Relaxed structures from a DFT study of a Si dangling bond (backed by two Si and one Ge) near the interface of HfO2/SiO2 on Si0.75Ge0.25(001) strained to Si

They can include metastable forms and reference structures, such as a clean host or a free molecule. Learned potentials proposed many of the starting structures, and made any amorphous part.

A reaction's end (Ge22H5Hf33O130Si100, charge -1), relaxed in HSE06:
290
Lattice="10.8885 0 0 0 10.8885 0 1.0626 -0.3853 38.1647" pbc="T T T"
O 2.844 2.751 0.087
O 8.315 8.127 0.136
Si 4.046 3.848 0.241
Si 9.478 9.26 0.218
Si 1.6 1.734 0.346
Si 2.001 7.057 0.306
Si 4.068 9.382 0.291
Si 7.206 6.978 0.417
Si 7.496 1.791 0.511
Si 9.132 3.554 0.507
Si 0.246 8.13 1.51
Ge 2.828 0.046 1.557
Si 8.513 0.039 1.646
Si 5.673 2.765 1.624
Si 3.068 5.498 1.644
Ge 5.585 8.174 1.641
Ge 8.301 5.381 1.744
Ge 0.065 2.744 1.773
Si 4.293 1.367 2.949
Ge 1.554 4.206 3.002
Si 9.811 6.781 2.965
Si 1.516 9.513 2.98
Ge 7.017 9.606 2.98
Si 6.911 4.084 3.143
Si 4.332 6.795 3.118
Si 9.764 1.282 3.183
Ge 8.405 8.149 4.348
Si 5.609 0.036 4.378
Ge 2.928 2.729 4.359
Si 8.342 2.706 4.427
Si 0.197 5.501 4.439
Si 2.908 8.192 4.371
Si 5.648 5.464 4.52
Si 0.255 10.833 4.476
Si 1.585 1.359 5.803
Si 6.97 1.364 5.751
Si 4.253 4.099 5.785
Si 9.729 4.089 5.778
Si 1.56 6.85 5.754
Si 7.045 6.821 5.821
Si 4.281 9.542 5.766
Si 9.737 9.511 5.776
Ge 8.348 -0.002 7.13
Ge 5.607 2.712 7.145
Si 5.66 8.19 7.149
Si 2.963 0.037 7.163
Si 0.203 2.724 7.15
Ge 2.899 5.477 7.156
Si 8.408 5.465 7.173
Ge 11.064 8.142 7.173
Si 9.727 1.367 8.514
Si 1.531 4.098 8.536
Ge 6.992 4.114 8.543
Si 4.321 6.82 8.521
Ge 1.565 9.568 8.541
Si 4.286 1.364 8.586
Si 9.718 6.793 8.603
Si 7 9.53 8.554
Si 5.684 0.018 9.93
Si 11.014 -0.002 9.898
Ge 8.358 2.694 9.947
Si 2.935 2.791 9.888
Si 11.095 5.436 9.944
Si 5.621 5.475 9.93
Ge 2.972 8.168 9.932
Si 8.35 8.185 9.936
Si 1.531 1.394 11.109
Si 4.298 4.115 11.336
Si 9.686 4.121 11.283
Si 1.578 6.802 11.297
Si 6.985 6.816 11.273
Si 9.71 9.518 11.348
Si 4.367 9.551 11.285
Si 7.005 1.319 11.391
Ge 2.919 0.09 12.48
Ge 11.048 2.666 12.533
Si 5.651 2.73 12.716
Si 2.967 5.528 12.693
Ge 8.385 5.543 12.699
Si 11.062 8.094 12.657
Ge 5.683 8.175 12.743
Si 8.346 -0.049 12.798
Si 1.586 9.567 13.825
Ge 1.467 4.157 13.89
Si 4.21 1.391 14.008
Si 9.748 1.334 14.058
Si 6.97 4.127 14.079
Si 9.549 7.094 14.136
Si 4.223 6.915 14.183
Ge 6.974 9.549 14.339
Si 10.766 5.372 15.14
Si 2.568 2.554 15.181
Si 0.527 0.172 15.266
Si 8.677 3.019 15.271
Si 3.223 8.797 15.302
Si 4.964 10.49 15.321
Si 5.83 5.724 15.425
O 1.551 1.378 15.686
O 9.747 4.177 15.733
O 7.088 6.649 15.894
Si 7.58 8.165 16.242
H 0.694 5.879 16.271
O 8.144 2.253 16.625
O 3.042 3.292 16.555
H 5.194 0.036 16.729
O 11.196 10.269 16.699
O 5.121 5.316 16.846
O 2.464 8.656 16.791
O 8.891 8.091 17.226
H 6.544 8.701 17.183
Si 1.277 9.368 17.647
Si 7.874 2.709 18.141
Si 2.586 3.376 18.092
O 6.463 3.5 18.151
O 1.071 3.978 18.233
O 10.06 5.923 18.212
Si 5.307 4.618 18.271
Si 9.814 7.507 18.399
O 11.236 8.27 18.392
O 9.231 3.474 18.636
O 2.667 1.903 18.729
O 3.816 4.2 18.785
Si 10.511 4.485 18.798
O 1.972 10.258 18.819
O 7.548 1.453 19.089
O 5.925 5.569 19.444
Si 2.062 0.748 19.649
O 9.062 7.725 19.857
O 0.558 1.251 20.04
O 6.692 10.063 20.144
Si 7.554 0.538 20.401
O 10.721 4.684 20.385
O 9.135 0.227 20.667
Si 6.371 5.176 20.949
O 2.926 0.579 21.005
Si 10.411 1.014 21.224
O 7.816 4.536 21.255
Si 9.204 7.968 21.44
Hf 6.006 8.771 21.436
O 5.269 4.153 21.595
O 6.364 6.638 21.672
O 7.058 1.221 21.774
O 3.239 5.759 21.839
O 10.327 8.953 21.87
Hf 9.71 4.444 21.98
O 10.041 2.393 22.074
O 4.164 8.221 22.071
O 7.835 8.52 22.229
O 2.838 3.148 22.326
Si 3.878 4.365 22.349
O 9.334 6.554 22.285
O 1.561 7.715 22.32
O 11.105 0.284 22.498
Si 3.016 7.187 22.543
O 5.446 10.227 22.73
Hf 3.119 1.037 22.904
O 11.269 4.788 23.319
Hf 0.718 9.242 23.32
O 2.622 9.963 23.448
Hf 7.563 6.603 23.493
Hf 6.578 0.837 23.66
O 4.877 1.906 23.721
O 1.597 1.821 23.902
O 3.837 4.585 24.009
O 6.459 4.978 24
Hf 10.444 1.541 24.11
O 8.845 4.842 24.128
O 8.408 1.962 24.167
O 3.342 7.197 24.216
O 5.875 7.577 24.233
Hf 1.842 3.827 24.343
Hf 4.457 9.18 24.284
O 11.461 7.824 24.837
Hf 10.416 6.027 24.882
O 10.649 10.609 24.9
O 8.714 7.421 24.951
O 6.225 10.142 25.048
Hf 7.496 3.586 25.184
Hf 5.034 5.894 25.162
O 3.718 0.314 25.258
O 11.003 3.05 25.429
O 1.367 5.476 25.618
O 6.565 1.662 25.676
Hf 4.528 2.166 25.86
O 2.713 3.002 26.063
O 5.58 3.988 26.111
Hf 2.154 7.304 26.178
O 3.708 8.758 26.19
O 6.693 6.251 26.503
O 3.746 6.006 26.678
O 8.614 9.752 26.681
O 9.786 5.986 26.767
Hf 6.834 -0.255 26.904
Hf 8.3 7.562 26.944
O 1.463 0.758 27.03
O 1.284 9.108 27.044
Hf 10.533 10.414 26.954
O 7.983 3.735 27.08
Hf 3.027 10.454 27.081
O 9.933 1.44 27.213
Hf 0.94 2.696 27.323
O 4.694 0.897 27.52
O 6.502 8.82 27.724
Hf 6.509 4.901 28.065
O 1.94 6.886 28.235
O 9.975 7.919 28.186
O 7.261 1.126 28.339
O 10.387 3.898 28.364
Hf 8.875 2.482 28.546
O 2.238 3.772 28.488
O 4.904 3.678 28.653
Hf 3.38 5.453 28.662
O 8.027 6.154 28.712
Hf 9.959 5.843 28.905
O 5.216 6.39 29.012
O 2.777 9.697 29.048
O 10.623 10.312 29.034
Hf 0.831 8.493 29.143
Hf 5.594 1.866 29.363
O 0.92 1.852 29.528
O 7.298 3.445 29.575
Hf 5.767 8.326 29.552
O 5.408 10.476 29.82
O 3.729 1.493 30.062
O 11.064 6.917 30.275
O 9.266 1.85 30.433
Hf 2.356 2.955 30.367
O 2.891 5.09 30.544
O 7.379 8.202 30.535
Hf 10.892 0.467 30.748
Hf 3.613 10.354 30.693
O 9.543 4.626 30.917
O 4.419 8.47 31.064
O 0.896 9.338 31.051
O 5.853 2.477 31.408
Hf 7.928 3.22 31.564
O 1.946 0.824 31.765
O 1.063 3.664 31.829
Si 10.583 4.472 32.132
Si 7.715 8.388 32.101
O 3.51 3.368 32.225
O 7.073 4.904 32.244
Hf 11.162 7.843 32.309
O 9.88 0.079 32.442
O 2.399 7.194 32.422
O 9.172 7.824 32.355
O 7.47 9.931 32.485
Hf 2.516 5.167 32.624
Si 4.83 2.579 32.677
O 7.813 1.684 32.793
O 11.242 5.789 32.777
O 6.51 7.57 32.915
O 3.213 9.82 32.866
O 4.25 1.097 33.035
Si 8.412 0.227 33.092
O 4.735 5.934 33.105
Hf 4.057 7.933 33.128
Si 2.742 0.453 33.155
O 9.771 3.563 33.238
Si 6.382 5.921 33.254
O 5.429 3.289 34.013
O 11.183 8.696 34.096
O 1.918 0.763 34.468
O 2.446 5.184 34.581
O 8.263 0.044 34.712
O 7.191 5.824 34.663
Si 9.983 3.408 34.9
O 3.421 7.589 34.978
O 11.51 2.86 35.232
O 8.794 2.473 35.421
O 9.628 4.884 35.434
O 9.265 7.438 35.402
O 3.485 2.507 35.485
Si 5.11 2.766 35.544
Si 10.757 8.116 35.533
Si 1.955 1.932 35.602
Si 8.488 6.038 35.63
Si 2.445 6.43 35.608
Si 7.805 1.215 35.726
O 6.195 1.54 35.661
O 11.827 6.958 35.875
O 5.442 3.755 36.793
O 10.814 9.183 36.781
O 1.867 1.234 37.054
O 2.845 5.858 37.073
O 7.867 5.972 37.122
O 8.115 0.758 37.228
H 5.779 9.569 37.247
H 10.676 3.591 37.343
O 4.015 7.905 37.975

A reaction's end (Ge22H5Hf33O130Si100, charge -1), relaxed in HSE06:
290
Lattice="10.8885 0 0 0 10.8885 0 1.0626 -0.3853 38.1647" pbc="T T T"
O 2.847 2.749 0.094
O 8.318 8.123 0.142
Si 4.048 3.846 0.244
Si 9.48 9.258 0.219
Si 1.601 1.733 0.347
Si 2.002 7.057 0.307
Si 4.07 9.382 0.299
Si 7.208 6.976 0.419
Si 7.497 1.79 0.514
Si 9.133 3.553 0.513
Si 0.247 8.129 1.517
Ge 2.83 0.046 1.566
Si 8.515 0.037 1.65
Si 5.675 2.763 1.632
Si 3.069 5.497 1.646
Ge 5.588 8.171 1.647
Ge 0.068 2.742 1.778
Ge 8.303 5.38 1.752
Si 4.296 1.365 2.96
Ge 1.558 4.203 3.008
Si 9.813 6.78 2.976
Si 1.519 9.511 2.989
Ge 7.021 9.603 2.986
Si 4.336 6.791 3.123
Si 9.767 1.279 3.187
Si 6.914 4.081 3.152
Si 5.614 0.03 4.387
Ge 2.931 2.729 4.371
Si 8.347 2.702 4.436
Si 0.203 5.497 4.447
Ge 8.406 8.148 4.362
Si 2.914 8.189 4.379
Si 5.65 5.463 4.529
Si 0.259 10.833 4.485
Si 1.588 1.359 5.817
Si 6.976 1.357 5.761
Si 4.259 4.097 5.798
Si 9.735 4.085 5.788
Si 1.568 6.845 5.763
Si 7.043 6.82 5.837
Si 4.286 9.537 5.779
Si 9.743 9.511 5.787
Ge 8.355 -0.005 7.146
Si 2.968 0.034 7.174
Si 0.208 2.724 7.17
Ge 5.613 2.706 7.152
Ge 2.907 5.476 7.171
Si 8.412 5.462 7.18
Ge 11.074 8.14 7.179
Si 5.659 8.185 7.177
Si 9.735 1.362 8.535
Ge 7 4.107 8.548
Si 4.294 1.361 8.597
Si 1.545 4.097 8.555
Si 4.321 6.811 8.558
Si 9.726 6.791 8.605
Si 7.008 9.527 8.572
Ge 1.573 9.56 8.553
Si 5.691 0.02 9.944
Si 11.033 -0.006 9.916
Si 2.949 2.787 9.905
Si 8.362 8.173 9.947
Ge 8.354 2.686 9.961
Si 11.102 5.444 9.953
Si 5.633 5.452 9.951
Ge 2.974 8.176 9.968
Si 1.559 1.381 11.128
Si 9.706 4.109 11.281
Si 1.569 6.803 11.332
Si 6.978 6.823 11.284
Si 4.38 9.56 11.309
Si 6.997 1.331 11.415
Si 4.312 4.096 11.37
Si 9.693 9.536 11.36
Ge 2.977 0.123 12.525
Ge 11.063 2.652 12.533
Si 2.999 5.545 12.704
Ge 8.335 5.473 12.682
Si 11.109 8.185 12.682
Si 8.317 -0.055 12.812
Si 5.633 2.691 12.789
Ge 5.705 8.197 12.764
Ge 1.584 4.066 13.863
Si 1.675 9.588 13.875
Si 9.766 1.306 14.042
Si 4.339 1.235 14.149
Si 6.976 4.095 14.139
Si 9.74 6.857 14.064
Si 4.234 6.945 14.193
Ge 6.956 9.572 14.396
Si 2.672 2.478 15.196
Si 10.92 5.206 15.194
Si 0.556 0.178 15.268
Si 8.714 2.966 15.286
Si 5.848 5.769 15.419
Si 3.342 8.858 15.358
Si 8.238 7.864 15.597
O 1.558 1.392 15.707
Si 5.118 10.503 15.731
O 9.816 4.099 15.759
O 7.08 6.744 15.864
H 0.783 5.805 16.317
O 8.196 2.202 16.64
O 3.057 3.301 16.552
O 11.199 10.266 16.689
O 2.478 8.657 16.801
O 5.145 5.404 16.854
O 8.898 8.073 17.107
Si 1.289 9.373 17.641
O 6.487 3.536 18.046
Si 7.883 2.723 18.128
Si 2.597 3.382 18.088
O 1.083 3.994 18.234
Si 5.324 4.633 18.243
O 10.059 5.931 18.168
Si 9.799 7.519 18.334
O 11.224 8.275 18.361
O 9.235 3.495 18.626
O 2.67 1.915 18.736
O 3.837 4.21 18.762
Si 10.516 4.503 18.788
O 1.958 10.266 18.825
O 7.515 1.524 19.123
H 5.114 8.547 19.197
O 5.94 5.546 19.442
H 4.943 7.855 19.459
Si 2.061 0.758 19.653
O 9.03 7.757 19.782
O 0.56 1.271 20.043
O 6.683 10.115 20.141
Si 7.546 0.58 20.409
O 10.714 4.718 20.372
O 9.127 0.26 20.645
O 2.918 0.582 21.012
Si 6.36 5.168 20.956
Si 10.403 1.034 21.217
O 7.804 4.531 21.264
Si 9.178 7.982 21.376
Hf 5.97 8.787 21.385
O 5.255 4.145 21.593
O 6.33 6.639 21.662
O 7.063 1.249 21.792
O 3.241 5.766 21.834
O 10.316 8.947 21.82
Hf 9.705 4.463 21.971
O 10.041 2.412 22.071
O 4.152 8.233 22.123
O 9.302 6.568 22.226
O 7.808 8.53 22.165
O 2.821 3.155 22.328
O 1.549 7.712 22.313
Si 3.867 4.366 22.351
O 11.072 0.284 22.492
Si 3.001 7.184 22.554
O 5.417 10.249 22.709
Hf 3.11 1.033 22.916
O 11.264 4.81 23.311
Hf 0.689 9.239 23.297
O 2.587 9.965 23.449
Hf 7.55 6.619 23.466
Hf 6.559 0.843 23.659
O 4.866 1.925 23.72
O 1.579 1.824 23.896
O 3.827 4.589 24.009
O 6.454 4.992 23.991
Hf 10.429 1.544 24.105
O 8.839 4.857 24.106
O 8.398 1.974 24.168
O 3.323 7.187 24.224
O 5.868 7.58 24.234
Hf 1.828 3.831 24.336
Hf 4.449 9.175 24.258
O 11.446 7.827 24.825
Hf 10.406 6.032 24.881
O 8.702 7.427 24.934
O 10.629 10.61 24.892
O 6.212 10.143 25.036
O 3.703 0.329 25.237
Hf 7.49 3.597 25.172
Hf 5.028 5.901 25.159
O 10.989 3.061 25.421
O 1.353 5.48 25.621
O 6.554 1.667 25.673
Hf 4.519 2.177 25.854
O 2.7 3.008 26.057
O 5.574 3.996 26.102
Hf 2.144 7.31 26.168
O 3.695 8.768 26.171
O 6.683 6.257 26.502
O 3.739 6.014 26.676
O 8.6 9.756 26.674
O 9.766 5.99 26.761
Hf 6.817 -0.251 26.893
Hf 8.287 7.567 26.932
Hf 10.519 10.418 26.944
O 1.449 0.764 27.019
O 1.271 9.112 27.033
O 7.973 3.74 27.072
Hf 3.015 10.46 27.061
O 9.922 1.445 27.204
Hf 0.929 2.702 27.315
O 4.683 0.896 27.509
O 6.489 8.824 27.717
Hf 6.5 4.904 28.061
O 1.932 6.893 28.23
O 9.965 7.923 28.176
O 7.25 1.128 28.331
O 10.375 3.903 28.359
Hf 8.863 2.486 28.536
O 2.228 3.778 28.483
O 4.896 3.676 28.644
Hf 3.369 5.46 28.656
O 8.016 6.159 28.711
Hf 9.947 5.849 28.899
O 5.207 6.392 29.01
O 2.767 9.704 29.032
O 10.612 10.317 29.027
Hf 0.822 8.499 29.133
Hf 5.585 1.866 29.357
O 0.913 1.857 29.523
Hf 5.759 8.33 29.546
O 7.289 3.448 29.57
O 5.396 10.48 29.815
O 3.72 1.497 30.058
O 11.052 6.925 30.269
O 9.257 1.853 30.425
Hf 2.349 2.96 30.362
O 2.883 5.095 30.54
O 7.371 8.212 30.531
Hf 10.884 0.472 30.739
Hf 3.598 10.356 30.682
O 9.536 4.627 30.917
O 0.896 9.343 31.042
O 4.408 8.473 31.056
O 5.848 2.478 31.405
Hf 7.921 3.223 31.557
O 1.939 0.828 31.762
O 1.059 3.669 31.827
Si 10.578 4.476 32.131
Si 7.709 8.396 32.096
O 3.507 3.373 32.222
O 7.069 4.906 32.244
Hf 11.157 7.849 32.301
O 9.876 0.083 32.436
O 2.394 7.198 32.419
O 9.168 7.832 32.351
O 7.464 9.937 32.485
Hf 2.511 5.171 32.62
Si 4.825 2.583 32.674
O 7.812 1.69 32.792
O 11.237 5.795 32.772
O 6.506 7.575 32.911
O 3.208 9.824 32.861
O 4.244 1.103 33.036
Si 8.41 0.233 33.089
O 4.732 5.939 33.103
Hf 4.052 7.938 33.121
Si 2.737 0.458 33.151
O 9.773 3.566 33.24
Si 6.379 5.926 33.252
O 5.424 3.291 34.013
O 11.18 8.697 34.094
O 1.916 0.767 34.466
O 2.443 5.188 34.578
O 8.264 0.05 34.71
O 7.188 5.83 34.663
Si 9.983 3.412 34.901
O 3.419 7.594 34.975
O 11.51 2.864 35.239
O 8.794 2.477 35.425
O 9.626 4.887 35.436
O 9.263 7.441 35.405
O 3.485 2.51 35.49
Si 5.109 2.768 35.543
Si 10.756 8.117 35.531
Si 1.955 1.933 35.603
Si 8.485 6.041 35.63
Si 2.445 6.434 35.604
Si 7.806 1.218 35.726
O 6.196 1.543 35.661
O 11.826 6.961 35.875
O 5.442 3.753 36.796
O 10.814 9.182 36.783
O 1.869 1.234 37.056
O 2.847 5.864 37.071
O 7.867 5.973 37.124
O 8.115 0.762 37.23
H 5.783 9.571 37.256
H 10.677 3.593 37.351
O 4.016 7.907 37.984
